Task: estimate the HSE06 result for AlCu4Ti in Cmmm.
Answer: DOS near E_F (about ±0.4 eV) 0.217 states/eV per atom

Task: estimate the r2SCAN result for Al(Hf) (8-fold site) in Hf5Si3 in P6_3/mcm (1-in-20 replacement).
Answer: DOS near E_F (about ±0.4 eV) 0.476 states/eV per atom

Task: estimate the HSE06 result for a neutral Ru-on-Hf antisite in Hf4Ru7Ge6 in Im-3m (34-atom cell).
Answer: DOS near E_F (about ±0.4 eV) 0.283 states/eV per atom

Task: estimate the r2SCAN result for Pt4RuTa in F-43m.
Answer: DOS near E_F (about ±0.4 eV) 0.698 states/eV per atom, spin polarisation of the electronic states near the Fermi level -26.81 % and largest atomic spin magnetic moment 1.762 μB

Task: estimate the r2SCAN result for Co9Nb2Ta in P4/mmm.
Answer: DOS near E_F (about ±0.4 eV) 0.836 states/eV per atom

Task: estimate the BEEF-vdW result for a neutral Sc-on-In antisite (10-fold site) in Sc3Co2In4 in P-6 (27-atom cell).
Answer: DOS near E_F (about ±0.4 eV) 0.644 states/eV per atom, spin polarisation of the electronic states near the Fermi level -9.90 %, net spin magnetisation per cell 0.940 μB and largest atomic spin magnetic moment 0.574 μB

Q: What does LDA give for Nb(Pd) in delta-Al3Pd2 (1-in-18 replacement)?
A: The DOS near E_F (about ±0.4 eV) is 0.329 states/eV per atom.

Q: What does vdW-DF-cx give for Zn(Ir) (site 2 of 3) in PtCo4Ir3 in P4mm (x_Zn = 16.7%)?
A: The DOS near E_F (about ±0.4 eV) is 1.274 states/eV per atom, the spin polarisation of the electronic states near the Fermi level is -23.42 %, the net spin magnetisation per cell is 11.04 μB and the largest atomic spin magnetic moment is 1.638 μB.

Task: estimate the HSE06 result for Ru(Hf) in 1T-hafnium(IV) telluride in P-3m1 (1-in-9 replacement).
Answer: DOS near E_F (about ±0.4 eV) 0.246 states/eV per atom

Task: estimate the r2SCAN result for Ga substituting for Ge in Mg4Ir2GeSi in P-6m2 (1 in 4).
Answer: DOS near E_F (about ±0.4 eV) 0.302 states/eV per atom

Q: What does HSE12 give for Pt(Ge)× (next to 2 Pt and 4 W) in Pt2WGe3 in Pmc2_1 (24 atoms/cell)?
A: The DOS near E_F (about ±0.4 eV) is 0.263 states/eV per atom.

Q: What does OFR2 give for Nb(Al) in C11b AlCr2 in I4/mmm (1-in-9 replacement)?
A: The DOS near E_F (about ±0.4 eV) is 0.735 states/eV per atom.

Q: What does mBEEF give for A15 Nb3Ge in Pm-3n?
A: The DOS near E_F (about ±0.4 eV) is 1.071 states/eV per atom.

Task: estimate the r2SCAN result for Ru substituting for Zr in 1T-ZrTe2 in P-3m1 (1 in 9).
Answer: DOS near E_F (about ±0.4 eV) 0.324 states/eV per atom

Task: estimate the HSE06 result for a vanadium dopant on a zirconium site (site 1 of 2) in AlInZr2 in I-4m2 (1-in-18 replacement).
Answer: DOS near E_F (about ±0.4 eV) 0.380 states/eV per atom

Q: What does TM give for Mg(i)× in Bi2Zr6Mg in P31m (27 atoms/cell)?
A: The DOS near E_F (about ±0.4 eV) is 0.786 states/eV per atom.

Q: What does HSE06 give for Bi2SnGa2 in I4/mmm?
A: The DOS near E_F (about ±0.4 eV) is 0.480 states/eV per atom.

Task: estimate the HSE12s result for Zr substituting for Ti (site 2 of 2) in Ti3NbGe8 in C222 (1 in 6).
Answer: DOS near E_F (about ±0.4 eV) 0.256 states/eV per atom

Task: estimate the PBEsol result for H(i)× in Pt9Ti2Sc in P4/mmm (24 atoms/cell).
Answer: DOS near E_F (about ±0.4 eV) 0.356 states/eV per atom

Task: estimate the optPBE-vdW result for Al5CoTaTi3 in P4mm.
Answer: DOS near E_F (about ±0.4 eV) 0.707 states/eV per atom

Q: What does r2SCAN give for Mo substituting for Sc (site 1 of 3) in Sc4InBiO in P21/m (1 in 16)?
A: The DOS near E_F (about ±0.4 eV) is 0.612 states/eV per atom, the spin polarisation of the electronic states near the Fermi level is 15.96 %, the net spin magnetisation per cell is 1.516 μB and the largest atomic spin magnetic moment is 2.303 μB.

Q: What does r2SCAN+D3(BJ) give for VMoSe4 in Pmma?
A: The DOS near E_F (about ±0.4 eV) is 0.558 states/eV per atom, the G_H is 29.99 GPa, the E_Hill is 74.59 GPa and the Poisson's ratio (Voigt–Reuss–Hill average) is 0.243.

Task: estimate the HSE06 result for Sn(Pd)× in Sn3NiPd2Sc3 in P-62m (27 atoms/cell).
Answer: DOS near E_F (about ±0.4 eV) 0.350 states/eV per atom

Q: What does HSE03 give for Pt(Ir) (10-fold site) in SnIrZr in P-62c (1-in-12 replacement)?
A: The DOS near E_F (about ±0.4 eV) is 0.283 states/eV per atom.